Task: estimate the r2SCAN result for Se substituting for I in CsGeBrI2 (space group P1) (1 in 14).
Answer: mean distance from the doped site to its 2 nearest neighbours 2.436 Å and change in volume per atom -2.470 %

Q: What does HSE06 give for a bromine substitutional on oxygen (BrO) (5-fold site) in BaAl2O4 (barium aluminum oxide) (space group No. 182) (12.5% Br-doped) (remark: doubtful: the result may have an error that comes from the set-up or the analysis)?
A: The mean distance from the doped site to its 2 nearest neighbours is 2.939 Å.

Q: What does r2SCAN give for a cadmium substitutional on copper (CdCu) in delafossite LaCuO2 (space group No. 166) (25% Cd-doped) (remark: doubtful)?
A: The mean distance from the doped site to its 2 nearest neighbours is 2.105 Å.

Task: estimate the r2SCAN result for a zirconium substitutional on silver (ZrAg) in delafossite AgInO2 (space group No. 166) (1 out of 16).
Answer: mean distance from the doped site to its 2 nearest neighbours 2.077 Å and change in volume per atom 0.759 %

Q: What does PBEsol give for Br substituting for O (2-fold site) in VMoO5 (space group P4/n) (1 in 20)?
A: The mean distance from the doped site to its 2 nearest neighbours is 2.539 Å and the change in volume per atom is 9.816 %.

Task: estimate the r2SCAN result for a mercury substitutional on silver (HgAg) (site 2 of 2) in Sc3PdAg3O8 (scandium palladium silver oxide) (space group No. 12) (1 out of 6) (remark: doubtful).
Answer: mean distance from the doped site to its 2 nearest neighbours 2.004 Å

Q: What does r2SCAN+D3(BJ) give for a substitutional cadmium impurity (CdS) (site 1 of 2) in S (space group No. 154) (3.7% Cd-doped)?
A: The mean distance from the doped site to its 2 nearest neighbours is 2.485 Å and the change in volume per atom is 0.038 %.

Q: What does r2SCAN give for a selenium substitutional on fluorine (SeF) (2-fold site) in Rb2CrF5 (rubidium chromium fluoride) (space group No. 123) (1 out of 20)?
A: The mean distance from the doped site to its 2 nearest neighbours is 2.411 Å and the change in volume per atom is 11.24 %.

Task: estimate the r2SCAN result for Zr substituting for Ti in Ti3InN (space group Pm-3m) (4.17% Zr) (remark: doubtful: the cells may differ in a second way, such as a distortion that only some of them made, so their differences needn't come from the stated change).
Answer: mean distance from the doped site to its 2 nearest neighbours 2.269 Å

Task: estimate the r2SCAN result for a phosphorus substitutional on oxygen (PO) in Ba2SnTiO6 (barium tin titanium oxide) (space group No. 225) (16.7% P-doped).
Answer: mean distance from the doped site to its 2 nearest neighbours 2.428 Å and change in volume per atom 13.42 %

Task: estimate the r2SCAN result for a palladium substitutional on gold (PdAu) in CsAuTe2Se (space group No. 15) (1 out of 6).
Answer: mean distance from the doped site to its 2 nearest neighbours 2.631 Å and change in volume per atom -0.112 %

Q: What does r2SCAN+rVV10 give for Cu substituting for Hg in HgCN2 (space group P21/c) (1 in 8) (remark: doubtful: a label or description may not fit the structure that was computed)?
A: The mean distance from the doped site to its 2 nearest neighbours is 1.959 Å.

Q: What does r2SCAN give for a phosphorus substitutional on oxygen (PO) in Ba2ScSbO6 (space group No. 225) (1 out of 24)?
A: The mean distance from the doped site to its 2 nearest neighbours is 2.339 Å and the change in volume per atom is 4.030 %.

Task: estimate the r2SCAN result for a bismuth substitutional on tin (BiSn) in Sn6SiO8 (space group No. 216) (8.33% Bi-doped).
Answer: mean distance from the doped site to its 2 nearest neighbours 2.170 Å and change in volume per atom -0.841 %

Q: What does r2SCAN give for a sodium substitutional on calcium (NaCa) in Ca3InO (calcium indium oxide) (space group No. 221) (8.33% Na-doped) (remark: doubtful: the k-mesh, or the interpolation on it, may be too coarse)?
A: The mean distance from the doped site to its 2 nearest neighbours is 2.710 Å.

Task: estimate the PBEsol result for a bromine substitutional on oxygen (BrO) (site 3 of 8) in SiO2 (space group No. 1) (1 out of 32).
Answer: mean distance from the doped site to its 2 nearest neighbours 2.624 Å and change in volume per atom 0.422 %

Task: estimate the r2SCAN result for a boron substitutional on oxygen (BO) in cubic BaFeO3 (1 out of 24).
Answer: mean distance from the doped site to its 2 nearest neighbours 1.382 Å and change in volume per atom 10.85 %

Task: estimate the r2SCAN result for a selenium substitutional on nitrogen (SeN) in WN2 (tungsten nitride) (space group No. 227) (1 out of 16).
Answer: mean distance from the doped site to its 2 nearest neighbours 2.449 Å and change in volume per atom -4.575 %

Task: estimate the r2SCAN+rVV10 result for a silicon substitutional on nitrogen (SiN) (next to 2 C) in FeC6N6H8O2 (space group No. 12) (1 out of 12).
Answer: mean distance from the doped site to its 2 nearest neighbours 1.848 Å and change in volume per atom 10.08 %

Task: estimate the PBEsol result for a sulfur substitutional on fluorine (SF) (site 3 of 3) in α-UOF4 (1 out of 24) (remark: doubtful: the result may have an error that comes from the set-up or the analysis).
Answer: mean distance from the doped site to its 2 nearest neighbours 2.680 Å

Task: estimate the r2SCAN result for a mercury substitutional on silver (HgAg) in CsRb2Ag3Bi2 intermetallic (space group No. 166) (1 out of 12) (remark: doubtful: the k-mesh, or the interpolation on it, may be too coarse).
Answer: mean distance from the doped site to its 2 nearest neighbours 3.203 Å and change in volume per atom 0.411 %

Q: What does r2SCAN give for a sulfur substitutional on oxygen (SO) in cubic KTaO3 (1 out of 24)?
A: The mean distance from the doped site to its 2 nearest neighbours is 2.339 Å and the change in volume per atom is 5.789 %.

Q: What does r2SCAN give for W substituting for Nb in Nb4BSi (space group P4/mcc) (1 in 16) (remark: doubtful: the cells may differ in a second way, such as a distortion that only some of them made, so their differences needn't come from the stated change)?
A: The mean distance from the doped site to its 2 nearest neighbours is 2.341 Å.

Task: estimate the HSE06 result for a bromine substitutional on nitrogen (BrN) (site 1 of 2) in orthorhombic ZnSiN2 (space group No. 33) (12.5% Br-doped) (remark: doubtful: the cells may differ in a second way, such as a distortion that only some of them made, so their differences needn't come from the stated change).
Answer: mean distance from the doped site to its 2 nearest neighbours 2.364 Å